Ba₂Ga₂AlSi in No. 115 by r²SCAN -> volume 28 A^3/atom
AlN in No. 194 by LDA -> energy difference ΔE with respect to the wurtzite phase 266.3 meV atom⁻¹
TiAgCu₄ in No. 216 by PET-OMAD-S (machine-learned potential) -> volume 13 A^3/atom
CaMgO2 in Pmmn, +1.6% biaxial strain in the (001) plane by r²SCAN -> minimum optical phonon frequency ω_min at the Γ point (imaginary modes negative) -56.83 cm^-1, ε∞ (isotropic average) 3.377, long-wavelength index of refraction (isotropic average) 1.838
BaMgAu₂ in No. 166 by LDA -> DOS near EF (about ±0.2 eV) 0.473 states/eV per atom, average electron speed at the Fermi level 6.043 10⁵ m/s
Hf₂GaSb₃ in No. 115 by LDA (remark: without LO-TO splitting) -> top zone-centre optical mode 205 cm^-1
GaAl₂N₃ in No. 71, (010) in-plane biaxial strain of -1.5% by MACE-MPA-0 (machine-learned potential) -> volume 9 A^3/atom
CdIn2SiO6 in R-3 by SevenNet-l3i5 (machine-learned potential) -> elastic constant C44 49.34 GPa, ν_VRH 0.302, isotropic aggregate VP 5.923 km s⁻¹, isotropic aggregate VS 3.152 km s⁻¹, elastic-constant Debye temperature TD 460.3 K
InAl₃AsSb₃ in No. 8, (001) in-plane biaxial strain of +2% by HSE -> maximum first-shell bond length around indium 2.836 Å, (001) out-of-plane strain -1.555 %
HfNb₃Sn₂ in No. 38 by MACE-MPA-0 (machine-learned potential) -> bulk modulus 147 GPa
K₂CdGeS₄ in No. 82 by r²SCAN -> theoretical density 3.004 g cm⁻³, mean nearest-neighbour (NN) spacing 2.516 Å, a 7.201 Å, unit cell dimension c 8.347 Å, S-site bond length averaged over the 2 nearest neighbours 2.382 Å
AuC₂N₃ in No. 63 by r²SCAN+D3(BJ) -> calculated band-gap energy 2.5 eV